We ran r2SCAN on tetragonal Al₄Ga₂AgLa (space group P4/mmm) and found that its imaginary part of the interband dielectric function at 0.5 eV is 78, its imaginary part of the interband dielectric function at 0.75 eV is 48, its imaginary part of the interband dielectric function at 1 eV is 34, its imaginary part of the interband dielectric function at 1.25 eV is 35, its imaginary part of the interband dielectric function at 1.5 eV is 26 and its imaginary part of the interband dielectric function at 2 eV is 20. We ran r2SCAN on MgAg6Au5 (space group C2/m) and found that its imaginary part of the interband dielectric function at 3 eV is 4.6 and its imaginary part of the interband dielectric function at 5 eV is 4.3. When Ca5Mg (space group P4/mmm) is calculated with r2SCAN, the imaginary part of the interband dielectric function at 3 eV is 2.6 and the imaginary part of the interband dielectric function at 5 eV is 2.7. We ran r2SCAN on tetragonal ZnNi₄Y₂As₃ (space group P4̄m2) and found that its imaginary part of the interband dielectric function at 0.5 eV is 74, its imaginary part of the interband dielectric function at 0.75 eV is 28, its imaginary part of the interband dielectric function at 1 eV is 22, its imaginary part of the interband dielectric function at 1.25 eV is 16, its imaginary part of the interband dielectric function at 1.5 eV is 15 and its imaginary part of the interband dielectric function at 2 eV is 12. We ran r2SCAN on orthorhombic CrSc₂C₃ (space group Pbam) and found that its imaginary part of the interband dielectric function at 3 eV is 9.0 and its imaginary part of the interband dielectric function at 5 eV is 9.2. We ran r2SCAN on orthorhombic Al₃GaNiY (space group Cmcm) and found that its imaginary part of the interband dielectric function at 0.5 eV is 50, its imaginary part of the interband dielectric function at 0.75 eV is 43, its imaginary part of the interband dielectric function at 1 eV is 35, its imaginary part of the interband dielectric function at 1.25 eV is 34, its imaginary part of the interband dielectric function at 1.5 eV is 30 and its imaginary part of the interband dielectric function at 2 eV is 22. We ran r2SCAN on tetragonal AuAgTi₂ (space group P4mm) and found that its imaginary part of the interband dielectric function at 3 eV is 17 and its imaginary part of the interband dielectric function at 5 eV is 13. When orthorhombic IrSrGe₂ (space group Cmcm) is calculated with r2SCAN, the imaginary part of the interband dielectric function at 3 eV is 7.1 and the imaginary part of the interband dielectric function at 5 eV is 5.9. When tetragonal SnAgSr₂ (space group P4/mmm) is calculated with r2SCAN, the imaginary part of the interband dielectric function at 0.5 eV is 41, the imaginary part of the interband dielectric function at 0.75 eV is 23, the imaginary part of the interband dielectric function at 1 eV is 17, the imaginary part of the interband dielectric function at 1.25 eV is 14, the imaginary part of the interband dielectric function at 1.5 eV is 11 and the imaginary part of the interband dielectric function at 2 eV is 13. We ran r2SCAN on Ta5Tc4Os (space group P4/mmm) and found that its imaginary part of the interband dielectric function at 0.5 eV is 37, its imaginary part of the interband dielectric function at 0.75 eV is 18, its imaginary part of the interband dielectric function at 1 eV is 14, its imaginary part of the interband dielectric function at 1.25 eV is 15, its imaginary part of the interband dielectric function at 1.5 eV is 18 and its imaginary part of the interband dielectric function at 2 eV is 35. When tetragonal PdNi₃Sr₂As₄ (space group P4̄m2) is calculated with r2SCAN, the imaginary part of the interband dielectric function at 0.5 eV is 55, the imaginary part of the interband dielectric function at 0.75 eV is 48, the imaginary part of the interband dielectric function at 1 eV is 34, the imaginary part of the interband dielectric function at 1.25 eV is 23, the imaginary part of the interband dielectric function at 1.5 eV is 15 and the imaginary part of the interband dielectric function at 2 eV is 8.3. When tetragonal Sn₂MgY (space group I4̄2m) is calculated with r2SCAN, the imaginary part of the interband dielectric function at 0.5 eV is 30, the imaginary part of the interband dielectric function at 0.75 eV is 46, the imaginary part of the interband dielectric function at 1 eV is 39, the imaginary part of the interband dielectric function at 1.25 eV is 34, the imaginary part of the interband dielectric function at 1.5 eV is 32 and the imaginary part of the interband dielectric function at 2 eV is 31. When cubic WV₂Nb (space group Fm3̄m) is calculated with r2SCAN, the imaginary part of the interband dielectric function at 3 eV is 22 and the imaginary part of the interband dielectric function at 5 eV is 20. We ran r2SCAN on Ge5Se6 (space group C2/m) and found that its imaginary part of the interband dielectric function at 3 eV is 21 and its imaginary part of the interband dielectric function at 5 eV is 6.0. When Ca3LaPd8 (space group R3m) is calculated with r2SCAN, the imaginary part of the interband dielectric function at 0.5 eV is 38, the imaginary part of the interband dielectric function at 0.75 eV is 43, the imaginary part of the interband dielectric function at 1 eV is 33, the imaginary part of the interband dielectric function at 1.25 eV is 28, the imaginary part of the interband dielectric function at 1.5 eV is 30 and the imaginary part of the interband dielectric function at 2 eV is 18. When tetragonal Cu₃NiMg₄ (space group P4/mmm) is calculated with r2SCAN, the imaginary part of the interband dielectric function at 0.5 eV is 54, the imaginary part of the interband dielectric function at 0.75 eV is 30, the imaginary part of the interband dielectric function at 1 eV is 11, the imaginary part of the interband dielectric function at 1.25 eV is 11, the imaginary part of the interband dielectric function at 1.5 eV is 15 and the imaginary part of the interband dielectric function at 2 eV is 21. We ran r2SCAN on orthorhombic Al₂AgCu (space group Cmcm) and found that its imaginary part of the interband dielectric function at 0.5 eV is 50, its imaginary part of the interband dielectric function at 0.75 eV is 39, its imaginary part of the interband dielectric function at 1 eV is 53, its imaginary part of the interband dielectric function at 1.25 eV is 59, its imaginary part of the interband dielectric function at 1.5 eV is 54 and its imaginary part of the interband dielectric function at 2 eV is 43. When rhombohedral Y₈PTe₃Se₃ (space group R3̄m) is calculated with r2SCAN+rVV10, the imaginary part of the interband dielectric function at 0.5 eV is 72, the imaginary part of the interband dielectric function at 0.75 eV is 34, the imaginary part of the interband dielectric function at 1 eV is 23, the imaginary part of the interband dielectric function at 1.25 eV is 15, the imaginary part of the interband dielectric function at 1.5 eV is 14 and the imaginary part of the interband dielectric function at 2 eV is 8.9. When SrMgNi (space group Immm) is calculated with r2SCAN, the imaginary part of the interband dielectric function at 3 eV is 6.6 and the imaginary part of the interband dielectric function at 5 eV is 2.1. We ran r2SCAN on monoclinic ZnAuY₂ (space group Pm) and found that its imaginary part of the interband dielectric function at 3 eV is 5.4 and its imaginary part of the interband dielectric function at 5 eV is 6.3. We ran r2SCAN on DyCuAl (space group P-62m) and found that its imaginary part of the interband dielectric function at 0.5 eV is 46, its imaginary part of the interband dielectric function at 0.75 eV is 37, its imaginary part of the interband dielectric function at 1 eV is 32, its imaginary part of the interband dielectric function at 1.25 eV is 25, its imaginary part of the interband dielectric function at 1.5 eV is 26 and its imaginary part of the interband dielectric function at 2 eV is 18. We ran r2SCAN+rVV10 on tetragonal SnLa₂Sb₄ (space group P4̄m2) and found that its imaginary part of the interband dielectric function at 0.5 eV is 78, its imaginary part of the interband dielectric function at 0.75 eV is 41, its imaginary part of the interband dielectric function at 1 eV is 18, its imaginary part of the interband dielectric function at 1.25 eV is 13, its imaginary part of the interband dielectric function at 1.5 eV is 13 and its imaginary part of the interband dielectric function at 2 eV is 12. We ran r2SCAN on tetragonal Tc₂ScU (space group P4/mmm) and found that its imaginary part of the interband dielectric function at 3 eV is 26 and its imaginary part of the interband dielectric function at 5 eV is 14. When CdI2-type RhTe₂ is calculated with r2SCAN+rVV10, the imaginary part of the interband dielectric function at 3 eV is 12 and the imaginary part of the interband dielectric function at 5 eV is 4.8. When hexagonal PdEuP (space group P6₃/mmc) is calculated with r2SCAN, the imaginary part of the interband dielectric function at 0.5 eV is 22, the imaginary part of the interband dielectric function at 0.75 eV is 33, the imaginary part of the interband dielectric function at 1 eV is 27, the imaginary part of the interband dielectric function at 1.25 eV is 13, the imaginary part of the interband dielectric function at 1.5 eV is 10 and the imaginary part of the interband dielectric function at 2 eV is 10. We ran r2SCAN on rhombohedral AuAgF₂ (space group R3̄m) and found that its imaginary part of the interband dielectric function at 0.5 eV is 0.00, its imaginary part of the interband dielectric function at 0.75 eV is 0.00, its imaginary part of the interband dielectric function at 1 eV is 0.00, its imaginary part of the interband dielectric function at 1.25 eV is 0.06, its imaginary part of the interband dielectric function at 1.5 eV is 0.24 and its imaginary part of the interband dielectric function at 2 eV is 0.30. When tetragonal Ga₃Au₄Ba₂Si (space group P4̄m2) is calculated with r2SCAN, the imaginary part of the interband dielectric function at 0.5 eV is 62, the imaginary part of the interband dielectric function at 0.75 eV is 41, the imaginary part of the interband dielectric function at 1 eV is 42, the imaginary part of the interband dielectric function at 1.25 eV is 28, the imaginary part of the interband dielectric function at 1.5 eV is 26 and the imaginary part of the interband dielectric function at 2 eV is 22. We ran r2SCAN on Ba2Zn3In (space group Fmmm) and found that its imaginary part of the interband dielectric function at 3 eV is 8.0 and its imaginary part of the interband dielectric function at 5 eV is 4.6. When monoclinic BiIn₇Mg₄ (space group C2/m) is calculated with r2SCAN, the imaginary part of the interband dielectric function at 3 eV is 7.0 and the imaginary part of the interband dielectric function at 5 eV is 1.5. We ran r2SCAN on antiperovskite AlSc₃C and found that its imaginary part of the interband dielectric function at 0.5 eV is 26, its imaginary part of the interband dielectric function at 0.75 eV is 21, its imaginary part of the interband dielectric function at 1 eV is 18, its imaginary part of the interband dielectric function at 1.25 eV is 17, its imaginary part of the interband dielectric function at 1.5 eV is 14 and its imaginary part of the interband dielectric function at 2 eV is 11. We ran r2SCAN on monoclinic Pd₇La₃As₄ (space group C2/m) and found that its imaginary part of the interband dielectric function at 0.5 eV is 41, its imaginary part of the interband dielectric function at 0.75 eV is 27, its imaginary part of the interband dielectric function at 1 eV is 25, its imaginary part of the interband dielectric function at 1.25 eV is 21, its imaginary part of the interband dielectric function at 1.5 eV is 17 and its imaginary part of the interband dielectric function at 2 eV is 17. When orthorhombic GaBa (space group Pnma) is calculated with r2SCAN, the imaginary part of the interband dielectric function at 3 eV is 12 and the imaginary part of the interband dielectric function at 5 eV is 5.0.